Task: estimate the HSE06-D3(BJ)//r2SCAN+rVV10 result for the reaction Si3H8(g) + H* → Si2H5* + SiH4(g) (exchange with a surface group; the molecule's Si atom gives one of its own H atoms to the leaving group, and takes the surface's) at a surface Si atom on Si(110):H (1.25 nm² slab cell) (remark: not checked against measurements).
Answer: E$_{ads}$ before reaction (negative = bound) -0.49 eV, reaction energy ΔE, separated reactants → separated products -0.36 eV, energy of the adsorbed products relative to the separated reactants, before desorption -0.59 eV and product desorption energy 0.23 eV

Task: estimate the HSE06-D3(BJ)//r2SCAN+rVV10 with a ωB97M-V cluster correction result for the reaction Ge2H6(g) → GeH3* + GeH3* (dissociative adsorption) at the two atoms of one dimer (bare Ge and bare Ge) on otherwise H-covered Ge(001)-2×1 (2.56 nm² cell) (remark: not checked against measurements).
Answer: E$_{ads}$ before reaction (negative = bound) -0.67 eV

Task: estimate the HSE06-D3(BJ)//r2SCAN+rVV10 with a CCSD(T) cluster correction result for the etch step (*N)2(*NH)Si(OH) + HF(g) → (*N)2SiF(OH)···*NH2 (HF adding across the Si-N back bond (to *NH)) on β-Si3N4(0001) with 6.0 NH2 and 6.0 NH per nm² (1.50 nm² cell) (remark: not checked against measurements).
Answer: adsorption energy E$_{ads}$ before reaction (negative = exothermic) -0.62 eV and reaction energy from separated reactants to product 0.54 eV

Task: estimate the r2SCAN+rVV10 result for the etch step (*O)2SiF2 + CF3(g) → (*O)SiF2(CF3) + *O• (CF3• breaking the Si-O back bond, from the Si side) on amorphous SiO$_{2}$ with an areal fluorine density of 4.1 atoms/nm² (initial bonds (Å) of one Si at the site: F 1.56, F 1.58, O 1.60, O 1.61, bond broken: 1.61 Å, cell area: 1.45 nm²) (remark: not checked against measurements; one patch of a glass that a learned potential made; one site of one small amorphous model; the surface is metastable, as it has a lower form).
Answer: adsorption energy E$_{ads}$ before reaction (negative = exothermic) -0.19 eV, reaction energy from separated reactants to product 2.47 eV and reaction energy from separated reactants to product at the most favorable site found 2.39 eV

Q: What does HSE06-D3(BJ)//r2SCAN+rVV10 give for the etch step (*Ge)(*GeCl)(*Si)SiCl + HCl(g) → (*Ge)(*GeCl)SiCl2 + *SiH (HCl breaking the Si-Si back bond) on Si$_{0.5}$Ge$_{0.5}$(100)-(2×1) with one Cl per dimer atom (lateral cell area of 1.22 nm²) (remark: not checked against measurements; one random arrangement of the alloy)?
A: The E$_{ads}$ before reaction (negative = bound) is -0.17 eV and the reaction energy from the separated reactants to the product is -0.02 eV.

Task: estimate the ωB97M-V//r2SCAN+rVV10 result for the reaction PH3(g) + CH3* → PH2* + CH4(g) (exchange with a surface group; the molecule's H atom bonds to the surface group's C atom, and the rest of the molecule stays on the surface) at a surface Al atom on otherwise clean AlAs(110) (a neighbouring As bears H, 1.36 nm² cell) (remark: not checked against measurements).
Answer: E$_{ads}$ before reaction (negative = bound) -1.08 eV, reaction energy ΔE, separated reactants → separated products -0.55 eV, energy of the adsorbed products relative to the separated reactants, before desorption -0.87 eV and product desorption energy 0.33 eV

Q: What does r2SCAN+rVV10 give for the reaction NH3(g) + H* → NH2* + H2(g) (exchange with a surface group; the two bonds swap partners) at a surface Si atom at a step's edge on H-covered 4H-SiC(000-1) with bilayer steps (2.62 nm² cell) (remark: not checked against measurements)?
A: The E$_{ads}$ before reaction (negative = bound) is -0.21 eV, the reaction energy ΔE, separated reactants → separated products is -0.38 eV, the energy of the adsorbed products relative to the separated reactants, before desorption is -0.43 eV and the product desorption energy is 0.05 eV.

Task: estimate the RPBE//r2SCAN+rVV10 result for the reaction O-H* + Zr(NEtMe)4 → O-Zr(NEtMe)3* + HNEtMe (first ligand exchange) on hydroxylated monoclinic ZrO$_{2}$(001) surface with a bridging OH density of 7.5 nm⁻² (1.07 nm² slab cell) (remark: not checked against measurements).
Answer: E$_{ads}$ before reaction (negative = bound) 1.64 eV, reaction energy ΔE, separated reactants → separated products 0.66 eV, reaction energy from separated reactants to separated products, best site found -0.08 eV, energy of the adsorbed products relative to the separated reactants, before desorption 1.39 eV and product desorption energy -0.73 eV